First-principles data

Formula; Symmetry; Case; Method; Ionisation energy EA of the silver acceptor measured from the valence-band edge [eV]; Deepest defect level measured from the nearest band edge [eV]
BaSi2S5; I-42d, No. 122; Ag(Ba); r2SCAN, against HSE06's band edges; 0.70; 0.70